1. Ga2SbAs (P1), Cm order with 58% unlike pairs: PET-OMat-S (machine-learned potential) volume per atom 26.9 A^3/atom
2. RuMo2SiN2 (P4mm): r2SCAN volume per atom 11.4 A^3/atom
3. TaNb2MoW12 (Fmmm), at 4 GPa: PET-MAD-S 1.6 (machine-learned potential) volume per atom 16.0 A^3/atom
4. monoclinic ordered In$_{0.8}$Al$_{0.2}$As (Cm, monoclinic): PBEsol volume per atom 27.1 A^3/atom